{"compound": "4H-SiC", "system": "pair made of a Si-on-C antisite and Si-site Al, on the quasi-cubic site of C and the quasi-cubic site of Si, net spin 1 μB at charge 0 and 0 μB at charge -1", "method": "r2SCAN + one-dimensional multiphonon theory with HSE06 coupling", "remark": "the pair isn't bound at some charges; from an extrapolated curve; other routes probably dominate; such values missed their lab check badly, and real capture can be far faster", "hole capture cross section by direct multiphonon emission at 300 K for the defect in charge state -1 [cm²]": 1.1e-18}
{"compound": "amorphous Ga-Zn-O with Ga:Zn = 5:1", "system": "Zn atom (bonded to 4 O; to 6 O without the defect; 2.75 Å from the defect) at an O vacancy holding one H (charge +1; as H on metal; the missing O was bonded to 3 Ga and 1 Zn; nearest metals Ga at 1.7 Å, Ga at 2.1 Å, Ga at 2.3 Å, Zn at 2.8 Å and Ga at 3.5 Å)", "method": "HSE06 on r2SCAN geometries", "remark": "such values missed their lab check; a learned potential made the glass", "electric quadrupole interaction constant C_Q(⁶⁷Zn) [MHz]": 28.6}
{"compound": "Sn on Ga's site near the interface of amorphous HfO2 on amorphous InGaZnO4", "system": "1.1 Å into the amorphous InGaZnO4 from interface 1, at a site bonded to 5 O", "method": "TASK", "remark": "one site in one model; shallow levels aren't counted; a lower state of another sort isn't counted", "stable defect charge from VBM to CBM of amorphous InGaZnO₄ [e]": 1}
{"compound": "solution-phase reaction H₃PO₄ + Ge(OH)(OGeOH) → P(O)(OH)₂(OGeOH) + Ge(OH)₂ (solvent: water)", "system": "solutes in molecular (undissociated) form, 1 M in pure water, implicit solvation only", "method": "ωB97M-V/SMD//B3LYP-D4", "remark": "checked against only a few measurements", "Gibbs free energy of reaction at 25 °C [kJ mol⁻¹]": -16.8, "reaction energy (electronic, no ZPE or thermal corrections) [kJ mol⁻¹]": -21.6}
{"compound": "intermediate 1 for Si-N scission in Si(OH)F₂-NHSiH₃ (Si3N4 cluster model) by aqueous H₂F₃⁻", "system": "3 further explicit waters, etchant at 1 mol/L, associative path; at this point: adduct", "method": "B3LYP-D4/C-PCM", "Si-N bond distance (bond to the leaving group) [Å]": 1.719}
{"compound": "HfOF₂ in the amorphous phase", "system": "ligand transfer F* + Sn(acac)2 → acac* + SnF(acac), which hands acac to a top Hf atom (originally bonded to 6 F), surface unit cell of 1.39 nm²", "method": "transition-state theory on ωB97M-V//r2SCAN+rVV10", "remark": "r2SCAN+rVV10 missed its lab check on barriers; a lower path may exist; one site of one small amorphous model; the products lie above the transition state", "log10 of the rate coefficient in s⁻¹ for crossing the activation barrier from the adsorbed state, 150 °C": 10.3, "log10 of the rate coefficient in s⁻¹ for crossing the activation barrier from the adsorbed state, 250 °C": 10.7, "log10 of the rate coefficient in s⁻¹ for crossing the activation barrier from the adsorbed state, 350 °C": 11.0}
{"compound": "a regular Al-O bond near the interface of Al2SiO5 on GaN(0001)", "system": "1.1 Å into the amorphous Al2SiO5 from interface 2, the N face, (000-1), of GaN against Al2SiO5, total charge 0, reaction: Al-O + H2 → Al-H + H-O", "method": "RPBE + transition-state theory with a kT/h prefactor", "remark": "one path at one site in one model; the bonds that change differ from those named; not checked against measurements", "log10 of the ZPE-corrected forward rate constant in s⁻¹ at 125 °C": -1.8, "log10 of the ZPE-corrected forward rate constant in s⁻¹ at 400 °C": 4.4}
{"compound": "As_2O≡Ga• centre near the interface of Al₂O₃ on cation-terminated In₀.₅Ga₀.₅As(001)", "system": "0.5 Å into the In0.5Ga0.5As from interface 1, the upper cation-terminated (001) face of In0.5Ga0.5As against Al2O3, total charge 0, reaction: among the atoms of Ga• + NH3, a step that breaks N-H and forms Ga-H and Al-O", "method": "HSE06 hybrid DFT", "remark": "one path at one site in one model; an end point may not be fully relaxed; the path dips below its end; the products have a lower arrangement; not checked against measurements", "energy of the final state relative to the initial state [eV]": 1.47}
{"compound": "amorphous Hf2Si2O5N2", "system": "reaction Hf-N + H2 → Hf-H + H-N of one molecule with one Hf-N bond, at one 2.05 Å bond picked for a low transition state, with the attacked Hf bonded to 4 O and 1 N, and the leaving N to 1 Si and 2 Hf at angles of 99° and 122° to the bond", "method": "r2SCAN on r2SCAN+rVV10 geometries", "remark": "not checked against measurements; a learned potential made the glass; the search is unsure in glasses with a metal", "initial-state energy (molecule next to the bond) referenced to the free gas and the bare glass [eV]": 0.55}
{"compound": "the reaction SiClF3* → SiF3* + Cl* on Ni/Si-terminated NiSi(010) (axes b < a < c)", "method": "r2SCAN+rVV10//rev-vdW-DF2", "remark": "not checked against measurements", "reaction energy for separately adsorbed reactants and products [eV]": -1.15}
{"compound": "corundum (Al₂O₃)", "system": "Al-site Hg, charge +2, spin 1/2, about C1 symmetry, nucleus: O with 3 Al at 1.84 to 1.96 Å and 1 Hg at 2.10 Å, 4.22 Å from the atom with the most spin", "method": "r2SCAN on HSE06 geometries", "remark": "in a test radical the isotropic part was over 25% off the all-electron value", "¹⁷O isotropic hyperfine coupling constant [MHz]": -51.1, "¹⁷O anisotropic hfi parameter (A∥ − a)/2 [MHz]": -42.1}
{"compound": "the gas-phase dissociation GaMe3(py) → GaMe3 + pyridine", "system": "py: pyridine", "method": "r2SCAN-D4//ωB97X-D3(BJ)", "remark": "not checked against measurements", "BDE(0 K) [eV]": 0.82}
{"compound": "P21/c HfO₂ with 12.5% of the cations replaced by Sc and 6.25% by W", "system": "fully relaxed, single Hf₂₆Sc₄W₂O₆₄ SQS", "method": "DFT (PBEsol)", "remark": "not checked against measurements", "mean optical dielectric constant": 5.15}
{"compound": "HfZrO₄", "space_group": "#7", "system": "pair made of a H interstitial and a vacant O site, 2Hf+1Zr-coordinated O site (mean 2.11 Å), net spin polarization 1 μB in the +2 charge state and 0 μB in the +1 charge state, +1 state taken in its metastable configuration", "method": "HISS", "remark": "one charge is never the lowest (negative U); the pair isn't bound at some charges", "ΔQ (+2/+1) [amu^½ Å]": 2.96, "maximum displacement of any atom between the q = +2 and q = +1 geometries [Å]": 0.13}
{"compound": "orthorhombic (Pca2_1) Hf₀.₅Zr₀.₅O₂(001) ferroelectric capacitor with Mo(110) electrodes at zero bias", "system": "8 cation planes thick, ordered alloy, bcc Mo strained to fit the film, abrupt single-domain model, polarization counted from cubic fluorite, with 1/6 O removed for each outermost cation at its top interface, polarized toward the top interface", "method": "PBEsol on r2SCAN+rVV10 geometries", "remark": "not checked against measurements", "change in electron barrier height at the top interface relative to the stoichiometric interface [eV]": 0.13}
{"compound": "pristine W(110)", "system": "C atom (bonded to H, 2 C and Mg; one of 2 alike) of intact adsorbed MgCp2, adsorbate coverage of 0.88 per nm²", "method": "r2SCAN on r2SCAN+rVV10 geometries", "remark": "partly dissociated, with a bond stretched by over 18%", "net Bader charge of the carbon atom in the ground state [e]": -0.24, "net Bader charge of the core-ionized carbon atom, core-hole charge included [e]": -1.35, "increase in the adsorbate's Bader electron population with the core hole (an overestimate of the charge transfer)": 0.77}
{"compound": "MgZn₇Se₈", "space_group": "#216", "system": "Zn-site Nb, ordered alloy, Wyckoff position 4b, coordinated by 4 Se at an average distance of 2.47 Å", "method": "r2SCAN with HSE06 band edges", "remark": "a further charge may be stable", "lowest stable charge state q [e]": 0.00}
{"compound": "P substituting for Cu in amorphous Cu₅₀Zr₅₀", "system": "site-averaged", "method": "r2SCAN meta-GGA", "remark": "a learned potential made the glass", "Bader charge of P [e]": -1.82, "atoms-in-molecules (AIM) volume of P [Å³]": 21.3, "atomic magnetic moment of P [Bohr magnetons]": 0, "dNN of P [Å]": 2.49}
{"compound": "bare Mo(110)", "system": "gain peak (mostly the Si-H stretch of SiH bonded to four Mo) in the infrared difference spectrum (after less before, reacting groups only, field normal to the surface, 20 cm-1 line width) of the step SiH2Cl* → SiH2* + Cl* (earlier: SiH2Cl2 dissociates at its bond to Cl), 1.1 nm² cell", "method": "r2SCAN+rVV10", "remark": "not checked against measurements; the product may have lower forms", "IR intensity gain per cell, expressed as a single line of equal peak height [km/mol]": 31}
{"compound": "wurtzite GaN with Ca on 8.33% of the cation sites and Ti on 8.33% of the cation sites", "system": "(0001) film at +2% biaxial strain, one quasi-random Ga40Ca4Ti4N48 cell, lowest unconstrained path found for polarization reversal in 48 formula units", "method": "r2SCAN+rVV10", "VTS per cation [Å³]": 24.62, "c/a ratio in the transition-state geometry": 1.577, "calculated VBM–CBM gap (at the transition state) [eV]": 1.98}
{"compound": "transfer of one oxygen atom from adsorbed IrO(acac) to the Ir(100) surface to leave adsorbed Ir(acac)", "system": "acac: acetylacetonate", "method": "rev-vdW-DF2", "remark": "this method missed its lab check", "ETS − EIS, with the adsorbed reactant as initial state [eV]": 0.74}
{"compound": "CH₃CH(CH₃)NCCH₃ on Al/Cu-terminated θ-CuAl₂(101)", "method": "RPBE//rev-vdW-DF2", "remark": "the same calculation in rev-vdW-DF2 missed its lab check", "E_f [CH₄(g)/NH₃(g)/H₂(g) reference] [eV]": 5.39}
{"compound": "C-on-Ga substitution close to the Al₂O₃/GaN(0001) heterointerface", "system": "Al₂O₃/GaN interface 1, gallium-polar (0001) orientation of the GaN, 1.3 Å into the GaN", "method": "r2SCAN meta-GGA", "remark": "one site in one model; a metastable level in HSE06; includes a wider rearrangement of the stack; the same calculation in HSE06 missed its lab check", "E(-2/-3) − EV, with EV of GaN [eV]": 2.24}
{"compound": "SiO₂(101) (α-cristobalite, 4.9 single silanols/nm²)", "system": "band of the Si-O stretch of O bonded to Hf and Si (mixed with the Hf-O stretch of O bonded to Hf and Si; one mode per cell) at the reacting site before the step O-Hf(OMe)3* → O-HfH(OMe)2* + H2C=O (earlier: Hf(OMe)4 monomer binds at O-H and loses OMe as MeOH), 1.6 nm² supercell", "method": "rev-vdW-DF2", "remark": "not checked against measurements", "per-cell infrared absorption intensity for light polarized normal to the surface [km/mol]": 450}
{"compound": "monoclinic HfO₂", "space_group": "#14", "system": "pair made of Hf-site Nb and Hf-site In, total magnetic moment 0 μB for q = 0 and 1 μB for q = -1", "method": "HISS + one-dimensional multiphonon theory with HSE06 coupling", "remark": "such values missed their lab check badly, and real capture can be far faster", "direct MPE electron capture cross section at 300 K (initial charge 0) [cm²]": 2.6e-17}
{"compound": "(2×1)-reconstructed Si₀.₅Ge₀.₅(100) with each dimer atom capped by a single Cl", "system": "O atom (in C4H10AlO; bonded to C and Al) of reacted AlMe2(OiPr) (split into C4H10AlClO (with Cl from the slab, with no bond to the surface) and CH3 (on Ge)), adsorbate coverage of 0.82 per nm²", "method": "r2SCAN on r2SCAN+rVV10 geometries", "remark": "one random arrangement of the alloy; other products may be lower", "net Bader charge of the oxygen atom in the ground state [e]": -1.41, "net Bader charge of the core-ionized oxygen atom, core-hole charge included [e]": -0.78, "increase in the adsorbate's Bader electron population with the core hole (an overestimate of the charge transfer)": 0.19}
{"compound": "wurtzite AlN", "space_group": "P63mc", "system": "Ca on Al's site next to Ti on Al's site, charge -1, spin 1/2, about Cs symmetry, nucleus: Ti with 4 N at 1.90 to 2.05 Å, part of the defect and with the most spin", "method": "PBEsol on HSE06 geometries", "remark": "transition-metal guests' couplings missed their lab check; much of the isotropic part may be the PAW potential's error; the orbital term is left out, and may be large", "⁴⁷Ti isotropic hyperfine coupling constant [MHz]": 26.8}
{"compound": "the reaction Si2H6* → SiH3SiH2* + H* on Co/Si-terminated CoSi(100) precovered with 3.2 Me-amd per nm²", "system": "1.56 nm² cell, Me-amd: N,N'-dimethylacetamidinate", "method": "RPBE//rev-vdW-DF2", "remark": "not checked against measurements; it may split as it lands; the layer rearranges into a lower form than its reference; the layer has a lower arrangement that the search missed", "reaction energy for separately adsorbed reactants and products [eV]": -0.50}
{"compound": "amorphous Ga-Zn-O with Ga:Zn = 1:5", "system": "Zn atom (bonded to 3 O; to 4 O without the defect; 3.58 Å from the defect) at an O vacancy holding one H (charge -1; as H on metal; the missing O was bonded to 1 Ga and 3 Zn; nearest metals Zn at 1.6 Å, Zn at 2.2 Å, Zn at 2.2 Å, Ga at 2.3 Å and Zn at 3.3 Å)", "method": "HSE06 on r2SCAN geometries", "remark": "such values missed their lab check; a learned potential made the glass; it may ionize in a larger cell; metals trap two of the electrons, and in HSE06 such forms are almost never as stable as charge +1", "electric quadrupole interaction constant C_Q(⁶⁷Zn) [MHz]": 19.6}
{"compound": "HfSSe (S-Hf-Se upward) stacked on GaSe in the AbbA BcA configuration", "system": "registry given bottom first, anions in caps, strained to a shared lattice constant a", "method": "rev-vdW-DF2", "remark": "not checked against measurements", "VBM relative to the vacuum level above [eV]": -6.016, "vacuum-aligned CBM (top-side vacuum reference) [eV]": -5.196}
{"compound": "beta-Ga₂O₃", "system": "pair made of Ga-site Li and Ga-site Fe, charge +1, spin 3, on the Ga site with 4 O at a mean 1.84 Å and the Ga site with 6 O at a mean 2.00 Å, about C1 symmetry, nucleus: Ga with 4 O at 1.82 to 1.90 Å, 5.42 Å from the atom with the most spin", "method": "HSE06 hybrid DFT", "integrated spin magnetization in the atom's Voronoi volume [electrons]": -0.007, "net s-electron spin within the atom's projector augmented-wave sphere [electrons]": -0.005, "p contribution to the site's PAW-sphere spin magnetisation [electrons]": -0.010, "atomic d spin population ρd (PAW sphere) [electrons]": 0.005}
{"compound": "ZnO", "system": "pair made of O-site N and Zn-site Ag, charge +3, spin 1/2, about Cs symmetry, nucleus: O with 4 Zn at 1.98 to 2.01 Å, 4.82 Å from the atom with the most spin", "method": "HSE06 hybrid DFT", "p contribution to the site's PAW-sphere spin magnetisation [electrons]": -0.013}